## monoclinic Sn$_{2}$Pb$_{2}$Si$_{4}$C$_{5}$Ge$_{3}$ (space group Pm)
r2SCAN+SOC results
remark: doubtful: it includes the strain energy of another functional's geometry
energy of mixing from Sn4Si4C5Ge3 and Pb4Si4C5Ge3 in the Pm structure: -14.05 meV/atom